{"formula": "CsCdClI2", "sg": "Pmmm, #47", "case": "+0.5% biaxial strain in the (010) plane", "xc": "DFT-LDA", "electron effective mass [m_e]": 0.23}
{"formula": "Ru2Co3Cu5", "sg": "P-6m2, #187", "case": "+1% biaxial strain in the (10-10) plane", "xc": "DFT (PBE)", "V/N [A^3/atom]": 12}